Calculated properties

According to rVV10, ZrPt2Se3Te3 [P3m1] has an incompressibility of 46 GPa.
According to PET-MAD-S 1.6 (machine-learned potential), Sr2CN2BrI [No. 8] has an incompressibility of 28 GPa.
At the PBEsol level, GaCu2Ti [No. 123] shows an incompressibility of 141 GPa.
At the PBEsol level, Al9ScZr2 [No. 164] shows an incompressibility of 103 GPa.
At the PBEsol level, ordered HgAs1.25P0.75 [No. 1] shows an incompressibility of 55 GPa.
According to PBEsol, SnCdPb4Te6 [No. 164] has an incompressibility of 47 GPa.
According to MACE-MPA-0 (machine-learned potential), TlIrFeHf [No. 216] has an incompressibility of 161 GPa.
At the HSE06 level, AlMoV4 [No. 123] shows an incompressibility of 194 GPa.
At the PBEsol level, MgSr2BaO [No. 123] shows an incompressibility of 32 GPa.
According to LDA, NbCr [No. 221] has an incompressibility of 239 GPa.
At the EAM (force field) level, Pt5Mo [No. 65] shows an incompressibility of 246 GPa.
At the PBEsol level, GaPtRhHf [No. 119] shows an incompressibility of 208 GPa.